Computed values

diamond cubic Si (space group Fd-3m, No. 227), platinum-lithium pair (Pt_Si–Li_i), C3v-symmetric defect, net charge +1 by HSE06 at r²SCAN's lattice (remark: the ground state's spin is unsure) → ⟨d(Li–Si)⟩ (defect Li, 3 neighbors, 64-site cell, 1 k-point) 2.426 angstrom